Simulation summary

compound & system & functional & net spin on the atom (in its Voronoi cell) [electrons] \\
\hline
monoclinic HfO$_2$ & C on the O site paired with In on the Hf site, charge 0, spin 1/2, on the O site with 3 Hf at a mean 2.08 Å, about C1 symmetry, nucleus: C with 1 O at 1.45 Å, 1 In at 2.10 Å and 1 Hf at 2.24 Å, part of the defect and with the most spin & r2SCAN on HSE06 geometries & 0.751 \\